Calculated properties

non-crystalline GeSe, reaction Ge-Ge + H2O → Ge-OH + H-Ge of one molecule with one Ge-Ge bond, at one 2.59 Å bond picked for a low transition state and for a low product, with the attacked Ge bonded to 2 Se and 1 Ge, and the leaving Ge to 3 Se and 1 Ge at angles of 107°, 116° and 122° to the bond, before the molecule comes
functional: r²SCAN+rVV10
remark: a learned potential made the glass
Bader charge on Ge at the site of attack: 0.52 e
net atomic charge of the leaving Ge from Bader analysis: 0.66 e